First-principles data

formula; case; method; rise of the SiF (at 92.09 fs) [Å]; rise of the SiF (at 119.09 fs) [Å]
H-passivated Si(110) (one H per top-layer Si) after substitution of F for H at 2.4 nm⁻²; recoil ejection of SiF from the surface, recoil: 10.07 eV to whole SiF, direction: outward normal, Si-Si bonds to surface: 3, depth of group's Si below highest atom: 1.31 Å, cell: 1.25 nm², temperature: 0 K, one trajectory; r2SCAN molecular dynamics; 3.51; 4.01